DFT results

At the PBEsol level, Pd3CoB4 in Pm, monoclinic (on the lattice of Fe3CoB4) shows a ⟨dNN⟩ of 1.904 angstrom and a mean Pd-site bond distance (CN = 7) of 2.145 angstrom.
According to HSE06, Pb2SrP2O8 in R-3m, rhombohedral (on the lattice of Ba2SrP2O8) has a calculated band gap of 5.4 eV.
According to PET-MAD-S 1.6 (machine-learned potential), SiSn in Pmma (-1.6% biaxial strain in the (001) plane) (remark: without LO-TO splitting) has a highest optical phonon frequency at Γ of 446 cm⁻¹.
According to PET-OMat-S (machine-learned potential), MgB2ZrO6 in R-3, rhombohedral (-0.75% biaxial strain in the (0001) plane) has an atomic volume of 10 Å3/atom.
According to LDA, HfSiCSn in P3m1, trigonal (remark: doubtful: it includes the strain energy of another functional's geometry) has an enthalpy of formation of 0.3 eV/atom.
At the PET-OMat-S (machine-learned potential) level, SbO in Pm-3m shows a polycrystalline longitudinal sound velocity of 4.817 km s⁻¹, a transverse sound velocity vt of the polycrystalline aggregate of 2.324 km s⁻¹ and a θD from elastic constants of 302.8 K.
According to rSCAN, Au4OS in P-43m, cubic has a conduction-band effective mass of 0.49 m_0.
According to PBE, PtCoNi2Ge2Si2 in Pm (-0.5% biaxial strain in the (010) plane) has an atomic volume of 14 Å3/atom.